{"compound": "lone H2 molecule on free-standing monolayer 1H-MoS2 with one Mo and its full shell of six S neighbours removed", "method": "RPBE-D3(0) on r2SCAN+rVV10 geometries", "remark": "r2SCAN+rVV10 missed its lab check on the few such cases measured; the empty opening is metastable; one such state, which may not be the lowest", "energy relative to the free gas (dissociated and chemisorbed) [eV]": -2.15}